adsorbate-free Cu(111), one impact of a neutral 50 eV Ar atom, projectile launched 30° from the normal, aimed to miss one top-layer copper atom by 0.44 Å and another by 1.77 Å, 0 K substrate, taken when the projectile feels the strongest force
functional: r²SCAN+rVV10 on r²SCAN geometries
remark: not checked against measurements; one trajectory, not a mean
potential energy (relative to the slab at rest and the projectile far away): 27.40 eV

α-quartz SiO2(0001) with 9.7 geminal silanols per nm², after adding 2.8 HF per nm², one impact of a neutral 25 eV Ar atom, incident along the normal, aimed at a point 0.1 Å from the highest Si atom, on a line that passes 1.57 Å from H 1.6 Å above the top and 1.78 Å from O 1.6 Å above the top, slab at 0 K, at the moment of the greatest force on the projectile
functional: RPBE on r²SCAN geometries
remark: not checked against measurements; one trajectory, not a mean
potential energy (relative to the slab at rest and the projectile far away): 10.13 eV